Computed values

With r²SCAN+rVV10, we obtain for an AuSn4(010)/monoclinic HfO2(11-1) stack (remark: this method failed a lab check: work of separation) a work of separation per unit area of 0.582 J m-2.
With r²SCAN+rVV10, we obtain for R-3c LaAlO3(10-14) on P3221 SiO2(10-10) a smallest cross-interface atomic separation of 1.60 angstrom.
With HSE06 with r²SCAN's spin-orbit shift, we obtain for a CdCl2/GaS heterobilayer a calculated band gap Eg of GaS of 3.30 eV and a calculated band gap Eg of CdCl2 of 5.39 eV.
Calculations on a HfS2/PdSe2 heterobilayer with HSE06 with r²SCAN's spin-orbit shift yield a calculated band gap Eg of PdSe2 of 2.25 eV and a calculated band gap Eg of HfS2 of 2.01 eV.